Simulation summary

With r2SCAN+rVV10, we obtain for the removal of one surface atom as RuI3(g) on I-adsorbed Ru(0001) (θ = 7.9 I/nm², initially adsorbate-free surface) (0.76 nm^2 surface supercell) (remark: not checked against measurements; an upper bound) a removal energy (at the easiest site found, with any ligands taken from the surface) of 5.56 eV.
With DD-r2SCAN, we obtain for the complex formed by silicon incorporated on the aluminum sublattice and zinc incorporated on the aluminum sublattice in alpha-Al2O3 (R-3c) (ground-state structure at each charge state q) (remark: not checked against measurements) a relaxation volume (charge 0) of 1.8 Å³, a slope of the formation energy with tensile biaxial strain in the (001) plane (charge 0) of -52 meV/% and a slope of the formation energy with tensile strain under uniaxial stress along [100] (charge 0) of -18 meV/%.